First-principles data

crystal; method; formation energy [eV/atom]
chalcopyrite BeSiN2; HSE06+D3; -1.41